DFT results

Compound, Symmetry, Case, Theory, Remark, Unpaired electrons (charge 0), Unpaired electrons (charge -1)
KZr(HPO4)(PO4), P2/c, "K vacancy, site 2e at 0 0.02 0.25", r²SCAN with HSE06 band edges, further charges may be stable, 1, 0.00